DFT results

Q: What does B3LYP-D4/C-PCM with 12 explicit outer waters give for the [MoCl2(OH)2(H2O)2]⁻ anion in water (octahedral, S = 3/2)?
A: The average Mo–Cl bond length is 2.484 Å, the d_avg(Mo–OH) is 2.085 Å, the average Mo–O distance to the coordinated water molecules is 2.222 Å, the hydrogen-bond number N_HB (donor: solute, acceptor: outer waters) is 5 and the hydrogen-bond number N_HB (donor: outer waters, acceptor: solute) is 6.

Task: estimate the B3LYP-D4/C-PCM with 12 explicit outer waters result for aqueous [MoCl(OH)5]²⁻ (octahedral, triplet).
Answer: average Mo–Cl bond length 2.549 Å, d_avg(Mo–OH) 2.024 Å, hydrogen-bond number N_HB (donor: solute, acceptor: outer waters) 4 and hydrogen-bond number N_HB (donor: outer waters, acceptor: solute) 11